{"compound": "bare m-ZrO2(-111)", "system": "band of the umbrella of CH3 bonded to N (mixed with the antisymmetric deformation of CH3 bonded to N; antisymmetric deformation of CH3 bonded to Si; 2 modes per cell) at the reacting site after the step SiMe3(NMe2) → SiMe3* + NMe2*, supercell cross-section 1.3 nm²", "method": "r2SCAN+rVV10", "remark": "such values missed their lab check in r2SCAN+rVV10; the product may have lower forms", "intensity-weighted harmonic frequency ΣI_iω_i/ΣI_i [cm-1]": 1434, "ν̃_harm with H replaced by ²H [cm-1]": 1055}
{"compound": "amorphous SiO2 with 4.1 OH per nm²", "system": "reaction O-H* + O-Pd(acac)* → (O)2Pd* + Hacac (later ligand exchange; following O-H* + Pd(acac)2 → O-Pd(acac)* + Hacac; the grafted Pd is bonded to one O and one OH of the surface), 1.45 nm² cell", "method": "HSE06-D3(BJ)//r2SCAN+rVV10", "remark": "not checked against measurements; may be largely strain; one patch of a glass that a learned potential made; the initial surface has a lower form", "reaction energy to the separated products [eV]": 3.42, "energy of reaction to the adsorbed products, without desorption [eV]": 0.76}
{"compound": "clean monoclinic HfO2(001) surface", "system": "surface O atom (bonded to 2 Hf; accepting an H bond from O; level with the adsorbate-free surface's top heavy atom) beside intact adsorbed H2O2, adsorbed at an areal density of 0.95/nm²", "method": "HSE06 ΔSCF on r2SCAN+rVV10 geometries", "remark": "its lab check passed, but had no case like this; the surface is metastable, as it has a lower form; at best metastable, as a reacted form is lower; a bond of the surface opens", "BE(O 1s) relative to E_vac of the surface prior to adsorption (single-line experimental calibration) [eV]": 535.38, "O 1s BE shift from the substrate signal [eV]": -0.67}
{"compound": "wurtzite AlN", "space_group": "P63mc", "system": "Be on Al's site next to S on N's site, charge +1, spin 1/2, about Cs symmetry, nucleus: N with 3 Al at 1.90 Å, with the most spin", "method": "DD-PBE0 on HSE06 geometries", "isotropic hyperfine parameter A_iso of ¹⁴N [MHz]": 21.8, "¹⁴N anisotropic hyperfine constant b (A∥ = a + 2b) [MHz]": 34.8, "e²Qq/h (¹⁴N) [MHz]": 5.66, "net unpaired spin inside the atomic Voronoi polyhedron [electrons]": 0.750}
{"compound": "2H-Se2W", "system": "phosphorus atom occupying a selenium lattice site paired with a niobium atom occupying a tungsten lattice site, 2H polytype, at the measured lattice, charge 0, Cs symmetry, local vibrational mode: the 3rd highest of 3, mainly a stretch of W-P", "method": "r2SCAN", "kinetic energy distribution (KED) fraction for the P atom in the defect": 0.83, "kinetic energy distribution (KED) fraction for one tungsten atom 2.37 Å from the defect's phosphorus": 0.09, "kinetic energy distribution (KED) fraction for one niobium atom 2.42 Å from the defect's phosphorus": 0.05, "angle of the mode eigenvector to the crystallographic c axis at the defect's phosphorus atom [°]": 53}
{"compound": "W", "space_group": "No. 229", "system": "ordered alloy with Ir on 1 of 16 W sites, W15Ir cell in Pm-3m, no net charge, uniaxial-stress tension in [100], other stress components zero", "method": "RPBE", "σ_true (tension, ε = 1%) [GPa]": 3.34, "σ_true (tension, ε = 2.5%) [GPa]": 7.84, "σ_true (tension, ε = 5%) [GPa]": 13.9, "σ_true (tension, ε = 7.5%) [GPa]": 18.3, "σ_true (tension, ε = 10%) [GPa]": 20.8, "σ_true (tension, ε = 12.5%) [GPa]": 21.3}
{"compound": "neutral Si–Ge bond hydrolysis in Si(OH)3–Ge(SiH3)3 (SiGe cluster model) in water", "system": "pure water, 3 explicit water molecules added, via the associative pathway", "method": "ωB97M-V/C-PCM//B3LYP-D4", "remark": "this method missed its lab check; ωB97M-V's barriers for Ge and SiGe are far above those from measured etch rates", "activation free energy at 25 °C (largest rise from the reactants or any earlier minimum) [kJ/mol]": 70.8, "lg(k/s⁻¹) per bond from Eyring theory in pure H2O at 25 °C": 0.4}
{"compound": "(0001) face of bare titanium", "system": "ordered monolayer of the thiol C6H6S (R-SH → RS* + ½ H2, R = phenyl), grafting density 3.37 molecules/nm², 1 per simulation cell", "method": "rev-vdW-DF2", "remark": "this kind of calculation missed its lab check; r2SCAN+rVV10's magnetism here may be an artefact; a ring has leant over, and binds through its carbons; without spin, though the layer may be magnetic", "coating thickness t (highest atom of the surface before coating to highest atom of the monolayer, H ignored) [angstrom]": 4.1}
{"compound": "underdense amorphous InGaZnO4 of density 5.24 g/cm³", "system": "O atom (bonded to 2 In and 1 Zn; 3.68 Å from the defect) at an O vacancy with one H 2.1 Å away (charge -1; as H on metal; the missing O was bonded to 2 Ga and 1 Zn; the metals nearest to the vacant site are Ga at 1.4 Å, Ga at 1.4 Å, Zn at 1.9 Å, Ga at 3.8 Å and In at 3.8 Å)", "method": "r2SCAN", "remark": "such values missed their lab check; a learned potential made the glass; metals trap two of the electrons, and in HSE06 such forms are almost never as stable as charge +1", "nuclear quadrupole coupling constant C_Q of ¹⁷O [MHz]": 4.59, "asymmetry parameter η of the electric field gradient tensor": 0.30}
{"compound": "sapphire (Al2O3)", "system": "zirconium atom occupying an aluminum lattice site paired with a zinc atom occupying an aluminum lattice site, lowest formation energy configuration for each q", "method": "r2SCAN", "remark": "its two charges lie on unlike sites or axes; not checked against measurements", "transition level ε(−/0) measured from the VBM [eV]": 5.87, "pressure coefficient of the (0/-1) transition level relative to the valence band maximum [meV/GPa]": 12, "d(E_C − E_T)/dp, 0/-1 level [meV/GPa]": 38}
{"compound": "breakup of surface-bound CCHCHC into adsorbed CHCHC and a C adatom on the (0001) face of ruthenium already carrying 9.8 oxygen atoms per square nanometer", "system": "cell cross-section 1.02 nm^2", "method": "optB88-vdW//rev-vdW-DF2", "remark": "the same calculation in rev-vdW-DF2 missed its lab check on clean surfaces' barriers; the barrier may be too high, as the path starts above the reactants' lowest state", "activation barrier relative to the adsorbed reactant [eV]": 2.38, "reverse barrier height, E_b,rev, from products at infinite separation on the surface [eV]": 0.89, "ΔE_a,app (covered − clean), with gas-phase reference states [eV]": 2.50}
{"compound": "Zn on Al's site near the interface of amorphous Al2O3 on amorphous In3GaZn2O8", "system": "1.3 Å into the amorphous Al2O3 from interface 1, at a site bonded to 4 O", "method": "HSE06", "remark": "one site in one model; includes a wider rearrangement of the stack; involves a charge at which the stack's own anions bond to each other; this method missed its lab check", "Fermi level above the amorphous In3GaZn2O8 VBM at which charge states +1 and -1 have equal formation energy [eV]": 1.14, "thermodynamic transition level (+1/-1), energy below the conduction band minimum of amorphous In3GaZn2O8 [eV]": 1.12, "Fermi level above the amorphous Al2O3 VBM at which charge states +1 and -1 have equal formation energy [eV]": 1.03, "thermodynamic transition level (+1/-1), energy below the conduction band minimum of amorphous Al2O3 [eV]": 4.40}
{"compound": "ordered GeSe0.75S0.25", "space_group": "No. 2", "system": "bromine atom occupying a selenium lattice site, ordered alloy, 2i site 3-fold coordinated by Ge, average bond length 2.56 Å, elemental reservoirs", "method": "HSE06", "remark": "not checked against measurements", "formation energy with the Fermi level at midgap [eV]": 0.34, "equilibrium charge state for a mid-gap Fermi level [e]": 1, "formation energy E_f of the defect with charge +1 for a Fermi level at the top of the valence band [eV]": -0.39, "formation energy E_f of the defect with charge -1 for a Fermi level at the top of the valence band [eV]": 2.39}
{"compound": "zinc-blende AlAs", "space_group": "No. 216", "system": "interstitial hydrogen atom paired with a missing arsenic atom, defect charge of -2", "method": "r2SCAN", "remark": "such values missed their lab check; one k-point can split like atoms by about 0.3 eV", "initial-state As 3d core-level binding-energy shift relative to the perfect crystal, averaged over 2 atoms 2.9 Å from the defect center [eV]": -0.91, "As 3d E_B(defective) − E_B(pristine) in the initial-state picture for an atom 3.3 Å from the defect centre [eV]": -0.84, "initial-state As 3d core-level binding-energy shift relative to the perfect crystal, averaged over 2 atoms 4.1 Å from the defect center [eV]": -0.56, "initial-state As 3d core-level binding-energy shift relative to the perfect crystal, averaged over 2 atoms 4.4 Å from the defect center [eV]": -0.74, "initial-state ΔE_B(As 3d) w.r.t. perfect crystal (avg. of 2 atoms at r = 4.7 Å from defect center, lower-valued of 2 site types at this r) [eV]": -0.49, "initial-state As 3d core-level binding energy shift relative to the pristine crystal for an atom 4.7 Å from the defect center (higher value of 2 inequivalent site types at that distance) [eV]": -0.36}
{"compound": "Si dangling bond (backed by three O) with added O near the interface of SiO2 on Si0.75Ge0.25(110) strained to Si", "system": "at a depth of 4.3 Å in amorphous SiO2 from interface 2", "method": "HSE06", "remark": "one site in one model", "total spin moment in charge state 0 [μB]": 1, "nearest-neighbour distance of the O atom (O–Si), q = 0 [angstrom]": 1.652, "IAO atomic charge of O for the defect in charge state 0 [e]": -0.48, "largest local magnetic moment by Hirshfeld analysis, on O, charge state 0 [μB]": 0.87}
{"compound": "rutile (O2Ti)", "system": "ruthenium atom occupying a titanium lattice site, charge +1, spin 3/2, about D2h symmetry, nucleus: Ru with 6 O at 1.92 to 1.96 Å, part of the defect and with the most spin", "method": "r2SCAN on HSE06 geometries", "remark": "not checked against measurements", "¹⁰¹Ru NQCC (eQV_zz/h) [MHz]": -26.3}
{"compound": "Cl substituted for Al at the metastable coincidence heterointerface between Al-terminated (001)-oriented θ-CuAl2 and N-terminated (0001)-oriented WC-prototype TaN", "system": "1 solute per 1.08 nm², 3:15 surface unit cell match, twist angle 15°, TaN strain 0.1% and -3.7%", "method": "RPBE", "remark": "not checked against measurements; an idealized interface, with no sites tried inside the TaN; the clean interface may be only metastable; may depend strongly on the coverage; a lower structure may exist; the solute relaxes over 1 Å off that site", "impurity segregation energy at the most favourable site with respect to a substitutional lattice site in bulk CuAl2 (negative = exothermic) [eV]": -1.17}
{"compound": "reaction Ir(C2H4)2(Cp)* → Ir(C2H4)(Cp)* + C2H4* on Ir(211) precovered with 7.7 O per nm²", "system": "cell cross-section 1.82 nm^2", "method": "r2SCAN+rVV10//rev-vdW-DF2", "remark": "the same calculation in rev-vdW-DF2 missed its lab check on clean surfaces' barriers", "activation barrier relative to the adsorbed reactant [eV]": 0.87, "E_TS − E(gas-phase reactant) [eV]": -1.45}
{"compound": "Si0.5Ge0.5(100)-(2×1), with one H on each dimer atom, then modified (added HCl: 3.3 per nm²)", "system": "recoil ejection of Cl from the surface, kick along the outward normal to the Cl atom, which has 1 Cl-Si bond to the surface and is outermost, 1.22 nm² cell at 0 K, one trajectory after a recoil of 4.246 eV, the departing fragment being the kicked atoms with any ligands that hung on them, less any that have broken away", "method": "r2SCAN molecular dynamics", "vertical rise of the escaping fragment at 10.69 fs [angstrom]": 0.50, "vertical rise of the escaping fragment at 23.46 fs [angstrom]": 1.02, "vertical rise of the escaping fragment at 38.86 fs [angstrom]": 1.50, "vertical rise of the escaping fragment at 78.46 fs [angstrom]": 2.01, "vertical rise of the escaping fragment at 135.66 fs [angstrom]": 2.50}
{"compound": "alpha-Ge", "system": "substitutional cobalt impurity, neutral charge state, 1 unpaired electron, defect concentration 1 × 10²⁰ cm⁻³", "method": "r2SCAN + T-matrix and Boltzmann transport", "remark": "this method missed its lab check; leaves out scattering by the defect's spin or reorientation", "average mass-only phonon-defect scattering rate at 0.5 THz [ns⁻¹]": 0.00039, "average mass-only phonon-defect scattering rate at 1 THz [ns⁻¹]": 0.0068, "average mass-only phonon-defect scattering rate at 1.5 THz [ns⁻¹]": 0.046, "average mass-only phonon-defect scattering rate at 2 THz [ns⁻¹]": 0.35, "average mass-only phonon-defect scattering rate at 3 THz [ns⁻¹]": 1.4, "average mass-only phonon-defect scattering rate at 4 THz [ns⁻¹]": 0.73}
{"compound": "second transition state in the aqueous cleavage of the Si-C bond of Si(OH)3-CF3 (a cluster model of a low-k film, as made or after a plasma) by HF2⁻", "system": "3 further explicit waters, etchant at 1 mol/L, associative path; at this point: Si-C breaks and H transfer", "method": "B3LYP-D4/C-PCM", "Si–C(leaving group) distance [angstrom]": 2.860, "modulus of the imaginary frequency ω_i [cm-1]": 149}
{"compound": "2×1-reconstructed 3C-SiC(001) surface, otherwise fully H-terminated", "system": "reaction H(g) + NH2* → NH* + H2(g) (abstraction by a radical) at a surface Si atom, H on an adjacent Si, 1.52 nm² surface cell", "method": "rev-vdW-DF2//r2SCAN+rVV10", "remark": "not checked against measurements", "energy change on going from the separated reactants to the separated products [eV]": -0.35, "reaction energy ΔE, separated reactants → adsorbed products (before desorption) [eV]": -0.42, "E_des of the gaseous product [eV]": 0.06}
{"compound": "cubic diamond (C)", "system": "substitutional molybdenum impurity, lowest formation energy configuration for each q", "method": "HSE06", "elastic dipole P at charge 0, with P_ij = P δ_ij (positive for expansion of the host) [eV]": 41.3}
{"compound": "amorphous-phase Si4O5N2", "system": "reaction Si-N + HCl → Si-Cl + H-N of one molecule with one Si-N bond, at one 1.84 Å Si–N bond selected for a low-energy product, attacked Si coordinated by 3 O and 1 N, leaving N by 3 Si at 110° and 142° to that bond", "method": "r2SCAN on r2SCAN+rVV10 geometries", "remark": "not checked against measurements; a learned potential made the glass", "relative energy ΔE of the reactant complex (free gas + empty glass = 0) [eV]": 1.93}
{"compound": "Mn substituting for Si at the coincidence interface of C54 TiSi2(001) with Ru(0001)", "system": "most stable site, one solute atom per 0.79 nm², matched at 1:3 surface cells, rotated by 29.9°, Ru strained by 2% and 1.4%, with a the shortest axis and c the longest", "method": "r2SCAN", "remark": "an idealized interface, with no sites tried inside the Ru", "shortest Mn-Si distance from the solute [angstrom]": 2.53, "shortest Mn-Ru distance from the solute [angstrom]": 2.60, "shortest Mn-Ti distance from the solute [angstrom]": 2.61, "atoms-in-molecules (AIM) charge of the Mn solute atom [e]": 0.32, "Hirshfeld magnetic moment of the Mn solute [μB]": 3.17, "Mn solute Voronoi volume [Å^3]": 13.7}
{"compound": "TaBr5 adsorbed on the N(CH3)2-precovered Si-terminated TaSi2(10-12) surface (3.9 N(CH3)2/nm²)", "system": "cell cross-section 1.53 nm^2", "method": "r2SCAN+rVV10//rev-vdW-DF2", "remark": "the same calculation in rev-vdW-DF2 missed its lab check on clean surfaces; it may split as it lands", "energy of adsorption (negative = exothermic) [eV]": -0.78}
{"compound": "amorphous In-Ga-Zn oxide (In:Ga:Zn = 2:3:1)", "system": "O atom (bonded to 3 In, 1 Ga and 1 Zn; to 1 In, 1 Ga and 1 Zn without the defect; 2.62 Å from the defect) at an O vacancy with one H 4.2 Å away (charge -1; as H on metal; the missing O was bonded to 2 In and 2 Ga; the metals nearest to the vacant site are In at 1.6 Å, Zn at 1.8 Å, Ga at 1.9 Å, Ga at 3.1 Å and Ga at 3.6 Å)", "method": "LAK on r2SCAN geometries", "remark": "such values missed their lab check; a learned potential made the glass; it may ionize in a larger cell; metals trap two of the electrons, and in HSE06 such forms are almost never as stable as charge +1", "nuclear quadrupole coupling constant C_Q of ¹⁷O [MHz]": 2.76}
{"compound": "amorphous In-Ga-O with In:Ga = 1:2", "system": "O atom (bonded to 3 Ga at 1.79 to 2.08 Å), sample 4, generated by quenching, no defect introduced", "method": "r2SCAN", "remark": "such values missed their lab check; a learned potential made the glass", "nuclear quadrupole coupling constant C_Q of ¹⁷O [MHz]": 4.67, "asymmetry parameter η of the electric field gradient tensor": 0.75}
{"compound": "beta-N4Si3", "system": "phosphorus atom occupying a silicon lattice site paired with a hafnium atom occupying a silicon lattice site, lowest formation energy configuration for each q", "method": "HSE06", "remark": "its two charges lie on unlike sites or axes; not checked against measurements", "ε(-1/-3) − E_VBM at ΔV/V = -1.5% (hydrostatic) [eV]": 4.651, "ε(-1/-3) − E_VBM at ΔV/V = +1.5% (hydrostatic) [eV]": 4.594, "CTL (-1/-3) referenced to the valence band edge, -2% in-plane biaxial strain on (001) [eV]": 4.796, "CTL (-1/-3) referenced to the valence band edge, +2% in-plane biaxial strain on (001) [eV]": 4.438, "Fermi level above E_V at which the stable charge state changes between -1 and -3, for the lowest-energy defect orientation at -1% strain under uniaxial stress along [100] [eV]": 4.673, "Fermi level above E_V at which the stable charge state changes between -1 and -3, for the lowest-energy defect orientation at +1% strain under uniaxial stress along [100] [eV]": 4.684}
{"compound": "otherwise clean GaAs(111)A-2x2", "system": "reaction AsH2C(CH3)3(g) + Cl* → AsHC(CH3)3* + HCl(g) (exchange with a surface group; the molecule's H atom bonds to the surface group's Cl atom, and the rest of the molecule stays on the surface) at a surface Ga atom, H on an adjacent As, 1.66 nm² surface cell", "method": "transition-state theory on ωB97M-V//r2SCAN+rVV10", "remark": "not checked against measurements; the barrier may be largely the molecule's release from another site; the products lie above the transition state", "lg(k/s⁻¹), adsorbed state → TS, at 400 °C": -0.2, "lg(k/s⁻¹), adsorbed state → TS, at 550 °C": 2.2, "lg(k/s⁻¹), adsorbed state → TS, at 700 °C": 3.9}
{"compound": "amorphous In-Zn-O with In:Zn = 1:2", "system": "O atom (bonded to 1 In and 3 Zn; to 1 In and 2 Zn without the defect; 2.84 Å from the defect) at an O vacancy holding two H (charge 0; as two H on metals; the missing O was bonded to 2 In and 1 Zn; nearest metals Zn at 1.8 Å, In at 1.9 Å, In at 2.4 Å, In at 3.1 Å and Zn at 3.6 Å)", "method": "LAK on r2SCAN geometries", "remark": "such values missed their lab check; a learned potential made the glass", "nuclear quadrupole coupling constant C_Q of ¹⁷O [MHz]": 3.30}
{"compound": "hydroxylated wurtzite ZnO(0001) surface with 5.6 OH per nm² in bridge sites", "system": "surface O atom (bonded to H and Zn, and to Sn of the adsorbate; donating an H bond to O; 0.6 Å above the adsorbate-free surface's top heavy atom) beside the adsorbed product of the step O-H* + Sn(tBu)(NMe2)3 → O-Sn(tBu)(NMe2)2* + HNMe2, adsorbed at an areal density of 0.92/nm²", "method": "r2SCAN+rVV10", "remark": "the slab has an unscreened polarization field; the product may have lower forms", "O–H bond length [angstrom]": 0.97, "O–Zn bond length [angstrom]": 2.06, "O(surface)-Sn(adsorbate) bond distance [angstrom]": 2.19, "H···acceptor distance of the hydrogen bond donated to O [angstrom]": 2.17}